Simulation summary

With transition-state theory on rev-vdW-DF2//r2SCAN+rVV10, we obtain for the reaction HfCl4 → HfCl3* + Cl* at a full inhibitor layer of pivalic acid (bound by tBuCOOH → C5H9O2* + ½ H2; 3.8 per nm²), less one molecule per cell, on bare Ru(0001) surface (1.57 nm² surface unit cell, gas-phase pressure of 10 Pa) (remark: not checked against measurements; from a constrained structure, not a true saddle; the inhibitors move aside, over an unknown barrier; the rate leaves out the wait in a deeper state, so may be far too fast; the top may be a constrained point on the way into the layer; with estimated vibrations) a log10(net TOF / s⁻¹) at 150 °C, without competing reactions of -4.4, a log10(net TOF / s⁻¹) at 250 °C, without competing reactions of -3.5 and a log10(net TOF / s⁻¹) at 350 °C, without competing reactions of -2.9.